Simulation summary

DFT-PBEsol run on La2Ir3CuGa4 (P-4m2) finished: bulk modulus = 132 GPa